Computed values

| formula | case | theory | remark | Si height above the topmost atoms of the clean surface [Å] | nearest Si–Rh separation [Å] | atoms-in-molecules (AIM) charge of silicon [e] |
|---|---|---|---|---|---|---|
| subsurface interstitial Si under the stepped Rh(211) surface | 1.4 Si atoms/nm², most stable site 2.15 to 4.3 Å deep | rev-vdW-DF2 | metastable, as a structure with a displaced host atom lies over 1 eV lower | -4.42 | 2.19 | 1.78 |